Computed values

Within LAK with a full core hole on r²SCAN geometries, an O atom (neighbours Zn at 1.90 Å (which has 4 O), Zn at 1.97 Å (4 O), Zn at 2.01 Å (4 O), In at 2.27 Å (6 O)) in amorphous InGaZnO4 quenched at 270 K/ps (defect-free quenched configuration #3, spectral broadening 1 eV, measured ZnO peak used as the energy calibration standard) (remark: not checked against measurements; a learned potential made the glass) is found to have an O K-edge XANES peak height (absolute cross section, peak 1 of 3) of 1.09 Mb, an absolute height of the 2nd of 3 peaks in the oxygen K-edge absorption spectrum of 0.77 Mb and a peak absorption cross section σ_peak at the oxygen K edge (3rd peak out of 3) of 0.36 Mb.